[r²SCAN + spin-orbit coupling] C5H12CdCl3N in Cc, monoclinic: r2SCAN gap with SOC = 4.87 eV
[r²SCAN + spin-orbit coupling] orthorhombic calcium hafnate in Pnma, orthorhombic: r2SCAN gap with SOC = 4.98 eV